DFT results

We ran r²SCAN on NaSCN [Pnma] and found that its heat of formation is -0.4 eV atom⁻¹. Experiment gives it a formation enthalpy of -41.73 kcal/mol (thiocyanate, 298 K).